Simulation summary

PBEsol ΔSCF on r²SCAN+rVV10 geometries gives a Ga atom (in CH3Ga; bonded to C, and to 4 W of the surface) of reacted GaMe3 (split into CH3Ga (on W) and 2 × CH3 (on W)) on bare W(110) (coverage 0.88 per nm²) (remark: its lab check passed, but had no case like this; its calibration, in a metal, may not carry over; other products may be lower) a core-level Ga 2p3/2 binding energy (from the Fermi level, calibrated to one measured line) of 1115.82 eV.
LDA predicts that substoichiometric polar Pca2_1 HfO2 with uncompensated oxygen vacancies occupying 3.12% of the O sublattice (monodomain (111) film under +2% biaxial epitaxial strain, Hf32O62 cell, long axis along 1, polarization (relative to fluorite) along 3) (remark: not checked against measurements) has a piezoelectric constant e33 of -1.60 C/m², a piezoelectric constant e31 of -1.63 C/m², a piezoelectric constant e32 of -1.42 C/m², a piezoelectric constant e15 of -0.24 C/m² and a piezoelectric constant e24 of 0.75 C/m².
HSE06 predicts that the fluorine–hydrogen complex (F_i–H_i) in monoclinic HfO2 in P21/c, no. 14 (charge -1, spin 1/2, about C1 symmetry, nucleus: Hf with 7 O at 2.05 to 2.22 Å, 3.39 Å from the atom with the most spin) (remark: this charge is never the stable one) has a net spin on the atom (in its Voronoi cell) of 0.029 electrons, a net s spin on the atom (in its PAW sphere) of 0.001 electrons and a net d spin on the atom (in its PAW sphere) of 0.028 electrons.
r²SCAN-D4//PBE0-D3(BJ) gives the gas-phase reaction SiH2Me2 + NH3 → SiHMe2(NH2) + H2 (remark: not checked against measurements; the barrier from the reactants' complex may be much higher) an activation enthalpy at 298 K (one step, from separated reactants) of 152.3 kJ/mol.